First-principles data

K3Nb3O6(BO3)2 (#189) / r2SCAN / average QTAIM charge of K: 0.87 e / average QTAIM charge of Nb: 2.94 e / average QTAIM charge of B: 2.41 e / average QTAIM charge of O: -1.36 e
lanthanum platinum germanide (LaPt3Ge2) (#12) / r2SCAN / average QTAIM charge of La: 1.67 e / average QTAIM charge of Pt: -0.78 e / average QTAIM charge of Ge: 0.33 e
SrHgSnS4 (Ama2) / r2SCAN+rVV10 / average QTAIM charge of Sr: 1.59 e / average QTAIM charge of Hg: 0.60 e / average QTAIM charge of Sn: 1.60 e / average QTAIM charge of S: -0.95 e
KPrSiS4 (P21) / r2SCAN+rVV10 / average QTAIM charge of K: 0.85 e / average QTAIM charge of Pr: 1.99 e / average QTAIM charge of Si: 2.71 e / average QTAIM charge of S: -1.39 e
calcium silver cobalt fluoride (CaAg2CoF6) (#14) / r2SCAN+U / average QTAIM charge of Ag: 0.78 e / average QTAIM charge of Ca: 1.67 e / average QTAIM charge of Co: 1.55 e / average QTAIM charge of F: -0.80 e
intermetallic Pd3Au (#139) / r2SCAN / average QTAIM charge of Pd: 0.05 e / average QTAIM charge of Au: -0.16 e
Ba2AgZn (P4/mmm) / r2SCAN / average QTAIM charge of Ba: 1.09 e / average QTAIM charge of Ag: -1.13 e / average QTAIM charge of Zn: -1.04 e
intermetallic PdAu4Zn (#12) / r2SCAN / average QTAIM charge of Pd: -0.01 e / average QTAIM charge of Au: -0.18 e / average QTAIM charge of Zn: 0.71 e
Ti6BAs2 (#189) / r2SCAN / average QTAIM charge of Ti: 1.02 e / average QTAIM charge of B: -2.24 e / average QTAIM charge of As: -1.94 e
Ce6Pt11In14 (C2/m) / r2SCAN / average QTAIM charge of Ce: 1.49 e / average QTAIM charge of Pt: -1.35 e / average QTAIM charge of In: 0.43 e
lithium strontium nickel nitride (Li3Sr3Ni4N4) (#71) / r2SCAN / average QTAIM charge of Li: 0.86 e / average QTAIM charge of Sr: 1.42 e / average QTAIM charge of Ni: -0.11 e / average QTAIM charge of N: -1.60 e
silver copper chromium oxide (AgCuCr2O4) (#187) / r2SCAN+U / average QTAIM charge of Ag: 0.52 e / average QTAIM charge of Cu: 0.60 e / average QTAIM charge of Cr: 1.86 e / average QTAIM charge of O: -1.21 e
TiVSi2As2 (#99) / r2SCAN / average QTAIM charge of Ti: 1.38 e / average QTAIM charge of V: 1.06 e / average QTAIM charge of Si: -0.45 e / average QTAIM charge of As: -0.77 e
Pd8AgTe2 (C2/m) / r2SCAN / average QTAIM charge of Pd: -0.11 e / average QTAIM charge of Ag: 0.13 e / average QTAIM charge of Te: 0.37 e
Sc2AuZn (P4/mmm) / r2SCAN / average QTAIM charge of Sc: 1.56 e / average QTAIM charge of Au: -2.03 e / average QTAIM charge of Zn: -1.10 e
chromium boride (CrB4) (#71) / r2SCAN / average QTAIM charge of Cr: 0.99 e / average QTAIM charge of B: -0.25 e